Calculations on a surface Si atom (bonded to 2 Ge, and to 2 O of the adsorbate; 1.2 Å below the adsorbate-free surface's top heavy atom) beside reacted O2 (split into O (on Si) and O (on Ge and Si)) on clean Si0.5Ge0.5(100)-p(2×2) with buckled dimers (adsorbed at a surface density of 0.82 × 10¹⁴ per cm²) with r²SCAN+rVV10 (remark: one random arrangement of the alloy; other products may be lower) yield a shortest Si–Ge bond length of 2.40 Å, a longest Si-Ge bond distance of 2.42 Å, a shortest Si–O bond length to the adsorbate of 1.68 Å and a distance from Si to its farthest bonded O neighbour in the adsorbate of 1.73 Å.